With PET-OMAD-S (machine-learned potential), we obtain for substitutional Bi on the Sb site in anti-Th3P4-type Y4Sb3 (substitution level 1/12) a substitution energy of 0.55 eV.
Calculations on substitutional As on the C site in B6C (space group R-3m) (substitution level 1/8) with LDA (remark: doubtful: it includes the strain energy of another functional's geometry) yield a substitution energy of -0.20 eV.
Calculations on the (101) surface of Ag2Cu7 (space group I4/mmm) (10.9 Å thick) with vdW-DF3-opt1 yield an electron work function of 4.64 eV.
With GGA-PBEsol, we obtain for the (100) surface of ScFeCo2Sb2 (space group Pmn21) (8.3 Å film) an electron work function of 4.22 eV.
With HSE06, we obtain for 6H-zinc monosulfide (space group P63mc) a computed largest eigenvalue gap in the neighborhood of the Fermi level of 3.426 eV and a computed electronic gap between occupied and empty levels of 3.426 eV. In experiments on it, the band gap is 3.84 eV (6H).
With HSE06, we obtain for a neutral H interstitial in ordered Sn1.5Si2.5Ge3C (space group P1) (32-atom host supercell) a computed electronic gap between occupied and empty levels of 0.000 eV.
Calculations on substitutional Co on the Ni site (6-fold site) in PuNi5 (space group P6/mmm) (substitution level 1/30) with GGA-PBEsol (remark: doubtful) yield a substitution energy of 0.13 eV.
With SevenNet-0+D3(BJ) (machine-learned potential), we obtain for TiGa6AlAs8 (space group P1) (closely spaced dopants) a pair interaction energy E_int (negative values indicate attraction) of -0.204 eV.